Simulation summary

formula	symmetry	method	remark	excess enthalpy over a mechanical mixture of I212121 AgTlSSe and I212121 NaTlSSe [meV per atom]
Tl$_2$AgNaS$_2$Se$_2$	C2	HSE06	doubtful: the cell and its end members may not have kept one structure	3.149